Task: estimate the RPBE//rev-vdW-DF2 result for Al(CH₃)I₂* → Al(CH₃)I* + I* on Al/Cu-terminated θ-CuAl₂(101) (remark: the saddle has no imaginary mode on a rigid slab; the saddle is mainly another motion than the bond's breaking).
Answer: activation energy from the adsorbed reactant 0.01 eV and transition-state energy referenced to the vapour-phase reactant -0.72 eV

Q: What does RPBE//rev-vdW-DF2 give for the reaction Ni(dmap)2* → Ni(dmap)* + dmap* on Ni/Si-terminated NiSi(111) precovered with 7.8 Ni per nm² (1.54 nm² cell, dmap: 1-dimethylamino-2-propoxide) (remark: the barrier may be too high, as the path starts above the reactants' lowest state; DFT didn't follow the whole path)?
A: The activation energy from the adsorbed reactant is 0.31 eV and the transition-state energy referenced to the vapour-phase reactant is -0.62 eV.

Task: estimate the optB88-vdW//rev-vdW-DF2 result for RuF₄(ads) → RuF₃(ads) + F(ads) on RuAl(110) with mixed Al/Ru termination (remark: the same calculation in rev-vdW-DF2 missed its lab check).
Answer: activation energy from the adsorbed reactant 0.52 eV

Task: estimate the optB88-vdW//rev-vdW-DF2 result for N₂H₄(ads) → 2 NH₂(ads) on Ru(101̄5) with 8.9 preadsorbed O atoms per nm² (1.35 nm² cell) (remark: the same calculation in rev-vdW-DF2 missed its lab check on clean surfaces' barriers; the layer rearranges into a higher form than its reference, and a lower one may exist; the search may have missed a lower arrangement of the layer).
Answer: activation energy from the adsorbed reactant 0.83 eV, transition-state energy relative to the separately adsorbed products 2.25 eV and coverage-induced shift of the transition-state energy from its clean-surface value, both relative to the gas phase 0.34 eV

Q: What does rev-vdW-DF2 give for the reaction Hf(HCl)(NH)Cl2* → Hf(NH)Cl2* + HCl* on Hf/N-terminated HfN(100) (remark: this method missed its lab check; freeing the products takes more than this barrier; a reactant or product has no intact minimum; further bonds break past the saddle)?
A: The activation energy from the adsorbed reactant is 0.14 eV.

Task: estimate the r²SCAN+rVV10//rev-vdW-DF2 result for the reaction Ti(CH3CH(CH3)O)4* → Ti(CH3CH(CH2)O)(CH3CH(CH3)O)3* + H* on Si/Ti-terminated C54-TiSi2(131) (axes a < b < c) (remark: the same calculation in rev-vdW-DF2 missed its lab check).
Answer: activation energy from the adsorbed reactant 1.42 eV and transition-state energy referenced to the vapour-phase reactant -2.58 eV

Task: estimate the RPBE//rev-vdW-DF2 result for the reaction cyclo[CCCH2CH2CCHCH2CH2]* → cyclo[CCCH2CH2CCCH2CH2]* + H* on Ir(100).
Answer: activation energy from the adsorbed reactant 0.22 eV

Task: estimate the RPBE//rev-vdW-DF2 result for the bond scission of adsorbed CH₂CH(CH)O that gives CHCH(CH)O* and H* on rhodium (100).
Answer: activation energy from the adsorbed reactant 0.75 eV

Task: estimate the optB88-vdW//rev-vdW-DF2 result for the reaction Ni(CH2CHCH2)(Cp)* → Ni(cyclo[CCHCHCHCH])(CH2CHCH2)* + H* on Ni-terminated δ-Ni2Si(100) (axes b < a < c) precovered with 3.8 Cl per nm² (1.05 nm² cell) (remark: the same calculation in rev-vdW-DF2 missed its lab check on clean surfaces' barriers; the layer rearranges into a higher form than its reference, and a lower one may exist).
Answer: activation energy from the adsorbed reactant 1.36 eV and transition-state energy referenced to the vapour-phase reactant -0.94 eV

Task: estimate the optB88-vdW//rev-vdW-DF2 result for the reaction Ni(acac)* → Ni(CH3C(O)CHC(CH2)O)* + H* on Si-terminated NiSi2(111) (acac: acetylacetonate) (remark: the same calculation in rev-vdW-DF2 missed its lab check; the barrier may be too low, as DFT didn't follow the whole path).
Answer: activation energy from the adsorbed reactant 0.82 eV

Q: What does RPBE//rev-vdW-DF2 give for the reaction MoCp2Cl2* → Mo(cyclo[CCHCHCHCH])CpCl2* + H* on Mo(110) precovered with 14.3 Al per nm² (1.75 nm² cell)?
A: The activation energy from the adsorbed reactant is 0.90 eV and the transition-state energy referenced to the vapour-phase reactant is 0.56 eV.

Task: estimate the rev-vdW-DF2 result for the bond scission of adsorbed CCHCHCHO that gives CCHCHCO* and H* on platinum (111) (remark: this method missed its lab check).
Answer: activation energy from the adsorbed reactant 0.45 eV

Q: What does rev-vdW-DF2 give for the surface reaction AlH₂(hfac)(ads) → AlH₂(ads) + hfac(ads) on Cu(111) (hfac: hexafluoroacetylacetonate) (remark: this method missed its lab check; a bond is so stretched that an adsorbate may be little more than its pieces; DFT didn't follow the whole path)?
A: The activation energy from the adsorbed reactant is 1.76 eV.

Q: What does r²SCAN+rVV10//rev-vdW-DF2 give for the reaction Sc(Me-amd)Cp2* → ScCp2* + Me-amd* on Al/Sc-terminated Al3Sc(111) precovered with 10.3 Sc per nm² (2.03 nm² cell, Me-amd: N,N'-dimethylacetamidinate) (remark: the same calculation in rev-vdW-DF2 missed its lab check on clean surfaces' barriers; may include the slab's own magnetism; the program warned about an electronic state; an adsorbate's ring lies on the surface, and has nearly left its metal; an adsorbed state may be short-lived; it may split as it lands; the barrier may be far too high, as the path may not begin at the reactant's lowest pose)?
A: The activation energy from the adsorbed reactant is 0.97 eV.

Q: What does optB88-vdW//rev-vdW-DF2 give for the reaction Hf(MeCp)2* → Hf(MeCp)* + (MeCp)* on Si-terminated HfSi(210) (axes b < c < a) (remark: the same calculation in rev-vdW-DF2 missed its lab check)?
A: The activation energy from the adsorbed reactant is 0.70 eV.

Q: What does r²SCAN+rVV10//rev-vdW-DF2 give for H elimination from adsorbed SiH₃ to adsorbed SiH₂ on Si-terminated IrSi(011) (lattice axes b < a < c) carrying 15.3 preadsorbed Si/nm² (1.57 nm² cell) (remark: the same calculation in rev-vdW-DF2 missed its lab check on clean surfaces' barriers; the layer is metastable)?
A: The activation energy from the adsorbed reactant is 0.96 eV.